Simulation summary

Crystal, Space group, System, Method, Remark, Result
CaMg5La2, C2/m, "neutral La-on-Ca antisite, 32-atom cell, from the pure elements", MACE-MPA-0 (machine-learned potential), doubtful: it relaxed to a cell whose proportions differ from the given one's by over 8%, energy of formation -0.17 eV
Sb2SnTe4, #166, "Sn-site Re, 1 in 4", hybrid DFT (HSE06), doubtful: it includes the strain energy of another functional's geometry, substitution energy 2.67 eV
CZr3, -, "(11-20)-cut slab, about 8 Å thick, with Hf for the outermost Zr", hybrid DFT (HSE06), -, workfunction 3.25 eV
AgIn2Sc3, #123, "(110)-oriented surface, 7.1 Å film", DFT (LDA), doubtful: it includes the strain energy of another functional's geometry, γ_surf 1.37 J/m^2